First-principles data

Task: estimate the r2SCAN with a full core hole result for an O atom (of a hydroxyl; neighbours Ga at 1.92 Å (which has 5 O), Zn at 2.00 Å (4 O); H at 0.995 Å; 1.0 Å from the defect) at interstitial H (charge +1; as a hydroxyl; nearest metals Ga at 2.3 Å, Zn at 2.5 Å, Zn at 2.9 Å, In at 3.0 Å and In at 3.1 Å) in amorphous In-Ga-Zn oxide (In:Ga:Zn = 2:2:1) (1 eV broadening, energy scale calibrated to ZnO's measured peak) (remark: such values missed their lab check; a learned potential made the glass).
Answer: onset energy of the oxygen K-edge NEXAFS spectrum at the 0.25 Mb level 534.06 eV, centroid energy of the O K-edge absorption spectrum between 528 and 548 eV 539.26 eV, X-ray absorption peak energy E_p (O K edge, 1st of 2 peaks) 535.7 eV and energy of the 2nd of 2 maxima in the oxygen K-edge X-ray absorption spectrum 539.0 eV

Q: What does DFT (PBEsol) give for H diffusing interstitially in zircon-type hafnium silicate (path: the lowest for long-range travel along one line, charge +1) (remark: not checked against measurements)?
A: The ΔP_min, lowest principal value of the transition-state elastic dipole tensor less the orientational average of the ground-state one (P > 0 for expansion) is -0.9 eV, the intermediate principal value of the saddle-point elastic dipole tensor relative to the orientation-averaged ground state (positive = expansive) is -0.1 eV and the highest principal value of the activation elastic dipole tensor (saddle point minus orientation-averaged ground state, positive for expansion) is 2.1 eV.

Q: What does harmonic transition-state theory on r2SCAN+rVV10//rev-vdW-DF2 give for N(CH3)3 transfer from adsorbed AlH2(N(CH3)3) to the Rh(111) surface (leaving adsorbed AlH2) (remark: the same calculation in rev-vdW-DF2 missed its lab check on barriers; the slab's lower magnetic state isn't used)?
A: The log10 of the forward rate coefficient in s⁻¹ at 200 °C is -0.5, the log10 of the forward rate coefficient in s⁻¹ at 300 °C is 2.0 and the log10 of the forward rate coefficient in s⁻¹ at 400 °C is 3.7.

Q: What does r2SCAN+rVV10 give for Si2Cl6 on NH-covered TiN(111) (θ = 1 ML NH, next-layer N sites) (molecular adsorption, coverage 1.08 nm⁻²) (remark: an idealized termination)?
A: The smallest interatomic distance between non-bonded adsorbate Cl and surface H atoms is 2.75 angstrom, the maximum adsorption-induced Si–Si bond length change is 0.026 angstrom and the largest change in Si-Cl bond length on adsorption is 0.003 angstrom.

Task: estimate the HSE06 + Boltzmann transport with a constant relaxation time result for ε-Cu3Sn (Pmmn) (r2SCAN structure, axes a < c < b) (remark: the same calculation in r2SCAN missed its lab check on Hall coefficients for a constant mean free path).
Answer: ordinary low-field Hall coefficient R_H for B ∥ a at 295 K (negative for electrons) 0.356 ×10⁻¹⁰ m³/C, low-field ordinary Hall constant at 295 K for a field applied along the b direction (positive if hole-like) 0.623 ×10⁻¹⁰ m³/C, low-field ordinary Hall coefficient R_H at 295 K for B ∥ c 1.35 ×10⁻¹⁰ m³/C and 295 K ordinary Hall coeff. (low field, avg. over directions, − for electrons, + for holes) 0.777 ×10⁻¹⁰ m³/C

Task: estimate the PBEsol on r2SCAN geometries result for Cu migration by the vacancy mechanism in RuTi (Pm-3m) (on Ru's site, paired with a vacancy of Ru) (remark: not checked against measurements).
Answer: vacancy–solute binding energy, positive for attraction 0.04 eV

Q: What does CCSD(T)//ωB97X-D3(BJ) give for the gas-phase ion-pair formation e⁻ + YCl3(C2H4) → YCl2(C2H4)⁺ + Cl⁻ + e⁻ (remark: not checked against measurements)?
A: The thermochemical threshold E_th(0 K) is 7.92 eV.

Task: estimate the RPBE on rescaled rev-vdW-DF2 geometries result for boron substituting for a single nickel atom 0.7 Å beneath the nickel-terminated (100) surface of delta-Ni2Si (unit cell with b < a < c) (remark: the same calculation in rev-vdW-DF2 missed its lab check on pure metals; the clean slab may be magnetic).
Answer: reaction energy for substituting B for Ni, consuming BH3(g) and releasing 3/2 H2(g) and ferromagnetic Ni(s) 0.35 eV

Task: estimate the HSE06 ΔSCF on r2SCAN+rVV10 geometries result for a surface O atom (bonded to H and Si, and to Ta of the adsorbate; donating an H bond to O; level with the adsorbate-free surface's top heavy atom) beside the adsorbed product of the step Ta-O-H* + Hf(NMe2)4 → Ta-O-Hf(NMe2)3* + HNMe2 (earlier: TaCl5 binds at O-H and loses Cl as HCl, then H2O replaces the grafted group's Cl with OH, releasing HCl (four times)) on hydroxylated α-cristobalite SiO2(101) (single silanols, 4.9 OH/nm²) (0.61 nm⁻² coverage) (remark: its lab check passed, but had no case like this; the product may have lower forms).
Answer: binding energy E_b of the oxygen 1s level with respect to the vacuum level of the surface without adsorbates (calibrated to one measured line) 538.48 eV and O 1s chemical shift referenced to the substrate's own O 1s line 0.52 eV

Q: What does LAK on r2SCAN geometries give for an O atom (bonded to 1 In and 2 Ga; 3.91 Å from the defect) at an O vacancy holding one H (charge -1; as H on metal; the missing O was bonded to 1 In and 3 Zn; nearest metals Zn at 1.7 Å, In at 2.0 Å, Zn at 2.3 Å, Zn at 3.1 Å and Zn at 3.2 Å) in a-InGaZnO4 (low density, 4.75 g/cc) (remark: such values missed their lab check; a learned potential made the glass; it may ionize in a larger cell; metals trap two of the electrons, and in HSE06 such forms are almost never as stable as charge +1)?
A: The C_Q(¹⁷O) is 4.53 MHz.

Q: What does HSE06 ΔSCF give for a Zn atom (bonded to 4 O at 1.88 to 2.17 Å; at the interface) in a stack of all-amorphous HfO2-on-InGaZnO4 stack (remark: atoms' shifts narrowly missed their lab check; one small model of the interface)?
A: The Zn 2p BE shift (reference: mean peak position inside the amorphous InGaZnO4 film) is -0.12 eV.

Q: What does rev-vdW-DF2 give for orthorhombic tungsten dioxide?
A: The nearest-neighbor O-O distance is 2.652 angstrom, the nearest O–W separation is 1.986 angstrom and the nearest-neighbor W-W distance is 2.540 angstrom.

Q: What does r2SCAN + a Boltzmann size-effect model give for β-zirconium monosilicide (No. 63) ((101) single crystal, in-plane transport perpendicular to [10-1], fully diffuse surface scattering (p = 0)) (remark: not checked against measurements; its bulk resistivity comes from a calculation that missed its lab check)?
A: The ρ_film (5 nm, 295 K) is 28.3 micro-ohm cm, the ρ_film (10 nm, 295 K) is 21.8 micro-ohm cm and the ρ_film (20 nm, 295 K) is 18.0 micro-ohm cm.

Task: estimate the HSE06 hybrid DFT result for substitutional N on the O site plus added F near the a-SiO2/a-InGaZnO4 heterointerface (interface model 2) (d_int = 6.4 Å (in a-InGaZnO4, from interface #1)) (remark: one site in one model; a nearby site is lower; a lower state of another sort isn't counted; includes a wider rearrangement of the stack; an unsure charge correction; this method missed its lab check).
Answer: E_t − E_v (+4/+3), a-InGaZnO4 1.22 eV

Q: What does HSE06 on r2SCAN+rVV10 geometries give for polar orthorhombic (Pca21) ZrO2 with Ti on 6.25% of the cation sites ((111) film at 0% biaxial strain, one quasi-random Zr30Ti2O64 cell) (remark: not checked against measurements)?
A: The theoretical E_g (counting any defect levels) is 4.69 eV.

Task: estimate the HSE06 (relaxed in HSE06) + transition-state theory with r2SCAN prefactors result for H interstitial in amorphous In-Ga-O (In:Ga = 1:1) (mean value over the sites) (remark: a learned potential made the glass; not checked against measurements; only 9 of 32 sites gave a value; in r2SCAN it would probably ionise first at some sites; a larger cell would probably lower r2SCAN's barrier at some sites).
Answer: lg(k/s⁻¹) at 100 °C of the lowest-barrier reaction turning metal-bound H into hydroxyl, q = -1 -0.9, lg(k/s⁻¹) at 250 °C of the lowest-barrier reaction turning metal-bound H into hydroxyl, q = -1 3.2 and lg(k/s⁻¹) at 400 °C of the lowest-barrier reaction turning metal-bound H into hydroxyl, q = -1 5.5

Q: What does ωB97X-D3(BJ) give for gaseous SnMe2Br (name: bromodimethyltin)?
A: The vibrational zero-point energy is 1.980 eV.

Q: What does B3LYP-D4/C-PCM give for transition state 2 for aqueous-phase rupture of the Si–O bond by H3PO4 plus H3O⁺ in a Si(OH)3-OSiH3 cluster representing SiO2 (3 further explicit waters, etchant at 1 mol/L, its parts already together, associative path; at this point: H transfer)?
A: The d(Si–O) for the bond to the leaving group is 1.799 angstrom and the absolute value of the imaginary frequency is 452 cm^-1.

Task: estimate the RPBE//r2SCAN+rVV10 result for the reaction C4H10N* → C4H9N + H* at a full inhibitor layer of butylamine (bound by BuNH2 → C4H10N* + ½ H2; 5.9 per nm²) on bare Mo(110) slab (1.54 nm² surface unit cell) (remark: r2SCAN+rVV10 missed its lab check on layers' densities and losses).
Answer: reaction energy excluding product desorption 0.10 eV, overall reaction energy to the desorbed, non-interacting products -0.30 eV and product desorption energy -0.40 eV

Task: estimate the PBEsol (partly with r2SCAN force constants) + T-matrix and Boltzmann transport result for S incorporated on the P sublattice (S_P) in gallium phosphide ([defect] = 1×10²⁰ cm⁻³, q = +1, ignoring scattering from mobile carriers) (remark: the same calculation in r2SCAN missed its lab check on dopants that give free carriers; the defect's scattering is probably a little low).
Answer: phonon thermal conductivity at 300 K with mean free paths limited to 20 nm by boundary scattering 7.50 W/mK, phonon thermal conductivity at 300 K with mean free paths limited to 100 nm by boundary scattering 18.9 W/mK and phonon thermal conductivity at 300 K with mean free paths limited to 1000 nm by boundary scattering 45.1 W/mK

Q: What does rev-vdW-DF2 give for N in place of one Cu atom 5.4 Å below the Cu(100) surface (N relaxes off the site)?
A: The N height above the topmost atoms of the clean surface is -3.64 angstrom, the off-site displacement of N is 1.72 angstrom, the shortest N–Cu distance is 1.90 angstrom, the atoms-in-molecules (AIM) charge of nitrogen is -1.03 e and the maximum displacement of the host atoms is 0.10 angstrom.

Q: What does r2SCAN+rVV10 give for lone silver atom on a free-standing one-layer h-BN membrane with a 21.8° pentagon/heptagon tilt grain boundary of the N-N bonded type (adsorbed from below) (remark: this method missed its lab check)?
A: The out-of-plane position relative to the sheet center plane is -2.66 angstrom.

Task: estimate the r2SCAN+rVV10 result for lone tungsten adatom on suspended monolayer 1H-MoTe2 with one oxygen dopant replacing an Te atom of the upper face (remark: this method missed its lab check; the top is a crossing of two electronic states).
Answer: transition-state energy for penetration relative to the free atom -0.82 eV, energy change on moving one W atom from the bulk to the transition state for crossing the sheet 7.54 eV and energy relative to an adatom on the pristine sheet at the transition state for passing through 0.83 eV

Task: estimate the rev-vdW-DF2 result for Al(N(CH3)2)3Cl adsorbed on the Al/Rh-terminated RhAl(110) surface.
Answer: net Bader charge of the adsorbate -0.82 e, ΔΦ upon adsorption (1 adsorbate per 1.77 nm²) -0.44 eV and largest harmonic frequency of the adsorbed species 3077 cm^-1

Q: What does r2SCAN+rVV10 give for layered hexagonal Al0.75Sc0.25N doped with 16.7 cat% La, held flat (+1% biaxial strain relative to the wurtzite phase's (0001) plane, one Al28Sc12La8N48 SQS cell)?
A: The effective coordination number of nitrogen is 3.2 and the average bond length of N is 1.937 angstrom.

Q: What does PBEsol on HSE06 geometries give for N incorporated on the O sublattice (N_O) in tetragonal rutile tin dioxide (charge +3, spin 1, about C1 symmetry, nucleus: O with 3 Sn at 2.06 to 2.15 Å, 2.7 Å from the atom with the most spin) (remark: this charge is never the stable one)?
A: The isotropic part of the ¹⁷O hyperfine tensor is -8.96 MHz, the anisotropic part b of the ¹⁷O hyperfine interaction (A∥ = a_iso + 2b) is -5.14 MHz, the e²qQ/h for ¹⁷O is 6.49 MHz and the spin-up minus spin-down electron count in the atom's Voronoi cell is 0.067 electrons.

Task: estimate the r2SCAN-D4//ωB97X-D3(BJ) result for the ligand redistribution MoO2I2(g) + SiH2Cl2(g) → MoO2ClI(g) + SiH2ClI(g) (remark: not checked against measurements).
Answer: ΔH_rxn at 298 K 16.4 kJ mol⁻¹

Task: estimate the r2SCAN+rVV10 result for the reaction BuPO3H2 → O2P(OH)Bu* + H* (by O-H scission; BuPO3H2 = butylphosphonic acid) on Ru(0001) surface covered by disordered RuO2 with 3.8 OH/nm² (Ru native-oxide model) (1.57 nm² surface unit cell) (remark: this method missed its lab check on barriers; a lower path may exist; a structure isn't fully relaxed; one patch of a glass that a learned potential made).
Answer: transition-state level, with the zero of energy at the separated reactants -1.94 eV

Q: What does r2SCAN + a Boltzmann size-effect model give for nickeline (NiAs) (P63/mmc) ((10-11) top surface, current along [-12-10], single crystal with fully diffuse surfaces) (remark: not checked against measurements; its bulk resistivity comes from a calculation that missed its lab check; the lattice has imaginary phonons at 295 K in one or more functionals)?
A: The 295 K resistivity of a square nanowire, 5 nm × 5 nm cross-section is 35.8 micro-ohm cm, the 295 K resistivity of a square nanowire, 10 nm × 10 nm cross-section is 25.0 micro-ohm cm and the 295 K resistivity of a square nanowire, 20 nm × 20 nm cross-section is 19.8 micro-ohm cm.

Q: What does ωB97X-D3(BJ) give for the product complex of the gas-phase reaction Al(CH3CH(CH3)O)(CH3)2 + Si(OH)(OSiH3)3 → Al(CH3)2(OH) + Si(OSiH3)3(OCH(CH3)2) (singlet; second reactant: a molecular model of a lone silanol; surface modeled: silica)?
A: The Si-O internuclear distance for the bond formed in going from reactants to products is 1.68 angstrom and the Si–O Mayer BO (bond made in the reaction) is 0.94.

Task: estimate the r2SCAN+rVV10 result for a substrate-free Hf0.5Zr0.5O2 film 12 cation layers thick, cut parallel to the (011) plane of the non-polar Pbcn crystal (indexing cell: 4.9 × 5.7 × 5.2 Å, cation order: alternating Hf/Zr planes, adsorbates: none) (remark: the same calculation in HSE06 missed its lab check; the k-mesh can miss a band edge).
Answer: ionisation energy from the bulk band edge (face with the higher vacuum level) 8.05 eV and bulk-referenced ionization potential on the side with the lower vacuum level 7.66 eV

Task: estimate the DD-PBE0 on HSE06 geometries result for Li incorporated on the Ga sublattice (Li_Ga) in gallium nitride (charge -1, spin 1/2, about C3v symmetry, nucleus: Ga with 4 N at 1.88 to 1.97 Å, 3.87 Å from the atom with the most spin, mean of 6 alike).
Answer: ⁶⁹Ga quadrupole coupling constant -21.1 MHz and spin-up minus spin-down electron count in the atom's Voronoi cell -0.001 electrons